Simulation summary

[PET-MAD-S 1.6 (machine-learned potential)] beta-SiC: ΔE relative to R3m = -2.29 meV atom⁻¹